{"compound": "Mo2Ni3Ge", "space_group": "P63/mmc", "method": "r2SCAN meta-GGA", "formation enthalpy [eV atom⁻¹]": -0.2}
{"compound": "TaSiAs", "space_group": "P4/nmm, #129", "method": "r2SCAN meta-GGA", "formation enthalpy [eV atom⁻¹]": -0.5}
{"compound": "Sc2Zr2Co2In5", "space_group": "P2/m", "method": "r2SCAN meta-GGA", "formation enthalpy [eV atom⁻¹]": -0.4}
{"compound": "AlSe₂H", "space_group": "Pca2₁, #29", "method": "r2SCAN meta-GGA", "formation enthalpy [eV atom⁻¹]": -0.6}
{"compound": "Ta2MnAl3", "space_group": "R-3m", "method": "r2SCAN meta-GGA", "formation enthalpy [eV atom⁻¹]": -0.4}
{"compound": "Ni₃Co₁₃", "space_group": "Amm2, #38", "method": "r2SCAN meta-GGA", "formation enthalpy [eV atom⁻¹]": 0.0}
{"compound": "VNbO₅", "space_group": "Pnma, #62", "method": "r2SCAN meta-GGA", "formation enthalpy [eV atom⁻¹]": -2.7}
{"compound": "TeBr₂", "space_group": "P1, #1", "method": "rev-vdW-DF2", "formation enthalpy [eV atom⁻¹]": -0.3}
{"compound": "AsCl₃", "space_group": "P2₁2₁2₁, #19", "method": "HSE06+D3", "formation enthalpy [eV atom⁻¹]": -0.8}
{"compound": "RhCu3H", "space_group": "Imma", "method": "r2SCAN meta-GGA", "formation enthalpy [eV atom⁻¹]": 0.0}
{"compound": "Re₃NbTa₄", "space_group": "Pmmm, #47", "method": "r2SCAN meta-GGA", "formation enthalpy [eV atom⁻¹]": -0.4}
{"compound": "HfZn3Ga3", "space_group": "P4/mmm", "method": "r2SCAN meta-GGA", "formation enthalpy [eV atom⁻¹]": -0.1}
{"compound": "Al₃Fe₄Mn", "space_group": "P4/mmm, #123", "method": "r2SCAN meta-GGA", "formation enthalpy [eV atom⁻¹]": -0.1}
{"compound": "Ge₂AsS₂", "space_group": "C2/m, #12", "method": "rev-vdW-DF2", "formation enthalpy [eV atom⁻¹]": -0.1}
{"compound": "Al₂Sr₃O₆", "space_group": "C2/c, #15", "observed": "Al2Sr3O6 (Pa-3): formation enthalpy = -844.79 kcal/mol, or -3.3303 eV/atom (298 K)", "method": "r2SCAN meta-GGA", "formation enthalpy [eV atom⁻¹]": -3.1}
{"compound": "SnZrTe₄", "space_group": "Cmc2₁, #36", "method": "r2SCAN meta-GGA", "formation enthalpy [eV atom⁻¹]": -0.6}